1. diamond-cubic Ge, Sb at a substitutional site complexed with N at a substitutional site (Sb_Ge–N_Ge), at the measured lattice, charge 0, C3v symmetry, local vibrational mode: the only one, 2-fold degenerate: r²SCAN isotope shift of the harmonic wavenumber (¹⁵N in place of ¹⁴N at the defect's N) -17.6 cm-1
2. OH-terminated amorphous SiO2 (4.1 OH nm⁻²), band of the Si-H stretch of SiH3 bonded to O (the lower in wavenumber of 2 such; one mode per cell) at the reacting site before the step O-H* + O-SiH3* → (O)2SiH2* + H2 (earlier: SiH3(NiPr2) binds at O-H and loses NiPr2 as HNiPr2), cell area 1.5 nm²: r²SCAN+rVV10 (remark: one small patch, and a learned potential made the glass) mean length of the stretching bonds 1.484 Å, Cartesian force constant between the bond's two atoms (along the bond) 16.4 eV/Å²
3. an extra N atom in amorphous Ta2N, in one cell, at the most stable site, with nearby atoms Ta 2.08, Ta 2.09, Ta 2.10, Ta 2.18, Ta 2.28 Å away: r²SCAN (remark: a learned potential made the glass) vibrational frequency of N in the fixed host (lowest of three modes) 486 cm⁻¹, vibrational frequency of N in the fixed host (middle of three modes) 565 cm⁻¹, vibrational frequency of N in the fixed host (highest of three modes) 646 cm⁻¹
4. 3C-SiC, K-on-C substitution (K_C), +3 charge state, 1 × 10²⁰ defects per cm³, excluding phonon scattering by free carriers: HSE06 (partly with r²SCAN force constants) + T-matrix and Boltzmann transport (remark: the same calculation in r2SCAN missed its lab check on dopants that give free carriers; the defect's scattering is probably a little low; may not be converged in the phonon mesh; from a small supercell, whose images affect the defect strongly) reduction of the lattice thermal conductivity at 300 K 62 %, added thermal resistivity at 300 K 3.0 m K/kW
5. TaSi2(10-10) surface (#181), outer planes as cut: Ta2/Si/Si2/Ta at depths of 0.0/0.8/1.4/2.1 Å: optB88-vdW//rev-vdW-DF2 (remark: not checked against measurements) work function 4.29 eV; vs experiment: TaSi2 (P6222): work function = 4.71 eV (298 K)
6. low-density a-InGaZnO4 model with ρ = 4.75 g·cm⁻³, O atom (neighbours Ga at 1.85 Å (which has 4 O), In at 2.13 Å (5 O), In at 2.14 Å (5 O)), melt-quench model no. 1, without defects, 1 eV smearing, energy calibration from the experimental ZnO peak position: r²SCAN with a full core hole (remark: such values missed their lab check; a learned potential made the glass) onset of the O K-edge absorption (where the cross-section reaches 0.25 Mb) 531.71 eV, centroid of the O K-edge absorption (over 528 to 548 eV) 538.48 eV, peak energy of the O K-edge absorption (1st of 3 peaks) 533.9 eV, peak energy of the O K-edge absorption (2nd of 3 peaks) 535.4 eV, peak energy of the O K-edge absorption (3rd of 3 peaks) 541.3 eV
7. H2O on Mo(321): optB88-vdW//rev-vdW-DF2 (remark: the same calculation in rev-vdW-DF2 missed its lab check) adsorption energy (negative if bound) -0.85 eV
8. pristine NiAl(110), surface Al atom (bonded to 6 Ni and 2 Al, and to N of the adsorbate; 0.3 Å above the adsorbate-free surface's top heavy atom; one of 2 alike) beside intact adsorbed SiMe2(NMe2)2, coverage 1.08 × 10¹⁴ cm⁻²: r²SCAN ΔSCF on r²SCAN+rVV10 geometries (remark: its lab check passed, but had no case like this; its calibration, in a metal, may not carry over) core-level Al 2p3/2 binding energy (from the Fermi level, calibrated to one measured line) 72.67 eV
9. bare Ir(111) slab, C atom (bonded to H, 2 C and Mg; one of 4 alike) of intact adsorbed MgCp2, coverage 0.98 × 10¹⁴ cm⁻²: RPBE ΔSCF on r²SCAN+rVV10 geometries (remark: its lab check passed, but had no case like this; partly dissociated, with a bond stretched by over 18%; a charge-transfer final state, so the main line may lie higher) core-level C 1s binding energy (from the Fermi level, calibrated to one measured line) 284.23 eV
10. HF-aided attack of water that breaks the Ge–Ge bond of the Ge cluster model Ge(GeH3)(OH)2-GeH3 in the aqueous phase, with 3 extra explicit water molecules and 1 M etchant, via a direct route with no adduct, other than the lowest route identified: ωB97M-V/SMD//B3LYP-D4 (remark: this method missed its lab check; ωB97M-V's barriers for Ge and SiGe are far above those from measured etch rates) Gibbs energy barrier at 25 °C (largest rise from the reactants or any minimum reached first) 150.9 kJ/mol
11. gas-phase dissociative ionization e⁻ + Zr(OMe)4(OH2) → Zr(OMe)3(OH2) + OCH3⁺ (rearranged) + 2 e⁻: PBE0-D3(BJ)//ωB97X-D3(BJ) (remark: not checked against measurements) thermochemical threshold energy at 0 K 12.01 eV
12. bare alpha-Al2O3 (0001), I atom (bonded to Al of the surface) of reacted HI (split into I (on Al) and H (on O)), coverage 0.73 × 10¹⁴ cm⁻²: HSE06 ΔSCF on r²SCAN+rVV10 geometries (remark: not checked against measurements; other products may be lower) core-level I 3d5/2 binding-energy shift (relative to I bonded to H in gaseous HI) -3.22 eV
13. Mg-doped monoclinic ZrO2 (P21/c) with Mg on 3.12% of cation sites and charge-compensating vacancies on 1.56% of O sites, +3% biaxial strain relative to the polar phase's (001) plane, lowest-energy orientation for this phase, one Zr31MgO63 SQS cell: r²SCAN+rVV10 (remark: not checked against measurements) mean static permittivity (at fixed strain) 19.7, static permittivity normal to the film (at fixed strain, with its long axis in the film's plane and its twofold axis in the film's plane) 21.3, mean optical permittivity 4.79, lowest principal static permittivity (at fixed strain) 16.9, middle principal static permittivity (at fixed strain) 20.7, highest principal static permittivity (at fixed strain) 21.4
14. W(110) (clean surface), reaction [C5H7O2]* + Mo(C6H6)2 → [C5H7O2]Mo(C6H6)* + C6H6 at a full inhibitor layer of acetylacetone (enol) (bound by Hacac → C5H7O2* + ½ H2; 2.7 per nm²), surface cell area 1.48 nm², p = 10 Pa: transition-state theory on r²SCAN+rVV10 (remark: not checked against measurements; a structure isn't fully relaxed; from a constrained structure, not a true saddle; with estimated vibrations) log10 of the reaction probability per collision (250 °C) -19.3
15. the gas-phase reaction Sc(acac)3 → Sc(acac)2 + acac, acac: acetylacetonato: a collision-limit estimate on r²SCAN-D4//PBE0-D3(BJ) (remark: not checked against measurements; the functionals disagree widely) log10 of an upper bound on the high-pressure rate constant in s⁻¹ (200 °C) -26.2, log10 of an upper bound on the high-pressure rate constant in s⁻¹ (300 °C) -18.0, log10 of an upper bound on the high-pressure rate constant in s⁻¹ (400 °C) -12.2
16. the reaction RuO2* → RuO* + O* on Ru(0001) precovered with 15.7 Si per nm², 1.02 nm² cell: r²SCAN+rVV10//rev-vdW-DF2 (remark: the same calculation in rev-vdW-DF2 missed its lab check on clean surfaces' barriers; the layer is metastable; no saddle was found on the path; the top lies below the separated reactants or products) energy of the proposed path's top above the adsorbed reactant -0.02 eV, energy of the proposed path's top above the separately adsorbed products 0.55 eV, energy of the proposed path's top relative to the gas-phase reactant -7.40 eV